| crystal | space group | system | method | remark | result |
|---|---|---|---|---|---|
| monoclinic ZrO2 | P21/c | Mn on Zr's site, charge -1, spin 2, about C1 symmetry, nucleus: Zr with 7 O at 2.05 to 2.28 Å, 3.13 Å from the atom with the most spin | HSE06 | hardly checked against measurements for such a metal; the isotropic part is numerically unsure by about 3 MHz; the isotropic part lacks core polarization | ⁹¹Zr hyperfine interaction tensor eigenvalue closest to zero -2.44 MHz; A(⁹¹Zr) principal value (middle in magnitude) -2.91 MHz; ⁹¹Zr principal hyperfine coupling constant of largest magnitude -3.96 MHz |
| α-Al2O3 | R-3c | Os-for-Al substitution, charge +3, spin 1, about C1 symmetry, nucleus: O with 1 Os at 1.83 Å and 3 Al at 1.93 to 2.17 Å, 1.83 Å from the atom with the most spin | PBEsol on HSE06 geometries | - | isotropic ¹⁷O HFCC -0.89 MHz; ¹⁷O dipolar hyperfine coupling T (A∥ = a_iso + 2T) -7.99 MHz; Voronoi spin population of the atom 0.120 electrons |
| WN | Pm-3m | sulfur trapped by the nitrogen vacancy, S adjacent to 4 W and 8 N | r2SCAN | - | minimum S-W distance 2.26 Å; minimum S-N distance 2.92 Å; off-center displacement of S from the vacancy at the nearest ideal N site 0.00 Å |
| monoclinic HfO2 | - | As-for-Hf substitution, defects of charge +1 at 1×10²⁰ cm⁻³, no scattering by free electrons or holes, mean over crystal directions | PBEsol (partly with r2SCAN force constants) + T-matrix and Boltzmann transport | the same calculation in r2SCAN missed its lab check on dopants that give free carriers; the host's anharmonic force constants fit less well than usual | phonon thermal conductivity at 300 K with the defect's mass mismatch but unchanged force constants 12.6 W/m-K |
| amorphous ternary oxide containing gallium and zinc in a mole ratio of 2 to 1 | - | O atom (bonded to 3 Ga at 1.85 to 1.98 Å), pristine, quenched model 7 | r2SCAN with semicore states | such values missed their lab check; a learned potential made the glass | ¹⁷O QCC (C_Q) 5.72 MHz |
| amorphous InGaZnO4 | - | Ga atom (bonded to 4 O; 2.98 Å from the defect) at an O vacancy holding one H (charge -1; as H on metal; the missing O was bonded to 2 In and 2 Zn; nearest metals Zn at 1.8 Å, Zn at 2.0 Å, In at 2.1 Å, In at 2.6 Å and Zn at 3.8 Å) | r2SCAN | such values missed their lab check; a learned potential made the glass; it may ionize in a larger cell; metals trap two of the electrons, and in HSE06 such forms are almost never as stable as charge +1 | quadrupole interaction constant C_Q of the ⁷¹Ga nucleus -20.4 MHz; EFG tensor asymmetry 0.55 |
| thermal ALD of Ir on Ir(111) using Ir(hfac)(CO)2 followed by (CH3)3CNH2 | - | doses: 10 Pa for 2 s then 100 Pa for 10 s, with 5 s purges, hfac: hexafluoroacetylacetonate | a mean-field microkinetic model on optB88-vdW//rev-vdW-DF2 (worse than guessing on published processes) | this model missed its lab check; the model has no sink for the precursor's carbon, so any that stays limits growth; no growth of Ir, with solid C favoured; that may be false, as this functional puts deposition too far uphill; a gap in growth may be false, as a full layer can jam in the model | net areal density of Ir atoms added per cycle at 400 °C 0.00 atoms/nm² |
| wurtzite GaN | P63mc | Cd on Ga's site next to Mn on Ga's site, charge +1, spin 1, about Cs symmetry, nucleus: Ga with 4 N at 1.88 to 2.05 Å, 3.26 Å from the atom with the most spin, mean of 2 alike | DD-PBE0 on HSE06 geometries | the isotropic part lacks core polarization | ⁶⁹Ga isotropic hyperfine coupling 22.8 MHz; ⁶⁹Ga anisotropic hyperfine parameter b (A∥ = a + 2b) 1.69 MHz |
| the product complex of the gas-phase protolysis ReF6 + (CH3)2NNH2 → Re(CH3N(CH3)NH)F5 + HF | - | doublet | r2SCAN-D4//ωB97X-D3(BJ) | not checked against measurements; strong spin-orbit coupling is left out | ΔH_298 with respect to the isolated reactants -126.0 kJ mol⁻¹ |
| reaction Ru(tmm)(CO)3* → Ru(CH2C(CH)CH2)(CO)3* + H* on Ru(10-15) precovered with 11.8 H per nm² | - | 1.69 nm² cell, tmm: trimethylenemethane | harmonic transition-state theory on optB88-vdW//rev-vdW-DF2 | the same calculation in rev-vdW-DF2 missed its lab check on clean surfaces' barriers; may be too fast, as any rise to the separated fragments isn't counted | decadic logarithm of the reactive sticking coefficient at 300 °C in the absence of blocking by the layer 0.0 |
| IrAl | Pm-3m | interstitial I (I_i) diffusion, I2 atmosphere at 1 bar, treated as a dilute solid solution with no compound precipitation | r2SCAN+rVV10 + harmonic transition-state theory on rescaled r2SCAN geometries and vibrations | not checked against measurements; the real crystal is probably full of vacancies, unlike this ideal one; the small cell strains the interstitial, raising its energy; the small cell strains the saddle, raising its energy | common logarithm of the permeability coefficient in atoms per metre per second at 100 °C -192.6; common logarithm of the permeability coefficient in atoms per metre per second at 400 °C -99.0; common logarithm of the permeability coefficient in atoms per metre per second at 800 °C -55.5 |
| Zr at the Mo/TiN coincidence phase boundary, (110) plane of Mo against the Ti-terminated (111) plane of TiN | - | area per solute 0.98 nm², supercell with 14:13 surface cells, rotation angle 0.8°, in-plane strains in TiN of 0.2% and -2.7% | r2SCAN | not checked against measurements; an idealized interface, with no sites tried inside the TiN | ΔE_seg for the most stable segregation site, bulk Mo substitutional reference (negative = attractive) 0.12 eV |